First-principles data

Q: What does r2SCAN+SOC give for sulfur-site phosphorus (site 3 of 3) in Mo3TaS6Se2 in P-6m2 (1 in every 18 substituted) (remark: doubtful: it includes the strain energy of another functional's geometry)?
A: The substitution energy E_sub is 1.7 eV.

Q: What does hybrid DFT (HSE06) give for Sr6Te5Se in C2/m?
A: The mass per unit volume is 4.724 g/cm^3, the mean distance to the closest neighbouring atom is 3.260 Å, the cell length a is 8.120 Å, the lattice parameter b is 14.06 Å, the cell parameter along the c axis is 8.116 Å and the β (conventional cell) is 109.5 °.

Q: What does DFT (r2SCAN) give for sulfur-site chlorine in Sn3TiS4Te4 in C2/m (1 in every 12 substituted)?
A: The electronic DOS in a window of about ±0.4 eV centered on the Fermi energy is 0.361 states/eV per atom.

Task: estimate the DFT (PBEsol) result for a neutral hydrogen vacancy in a sheet of VSe2H (supercell size: 48 atoms) (remark: doubtful).
Answer: computed largest eigenvalue gap in the neighborhood of the Fermi level 0.811 eV